compound; case; theory; remark; effective two-electron correlation energy (U_eff) [eV]
O_i in amorphous InGaZnO4 with a low mass density of 4.75 g/cm³; at a site where it rests at charge 0 as a peroxide ion, with O bonded to Ga at 1.90 Å, In at 2.28 Å, and O bonded to Zn at 2.15 Å, In at 2.25 Å, In at 2.26 Å; DD-PBE0; "a learned potential made the glass; not checked against measurements, and a related check on crystals missed; a single hole may be bound too weakly; one site in one model; includes a lasting rearrangement of the glass"; -0.85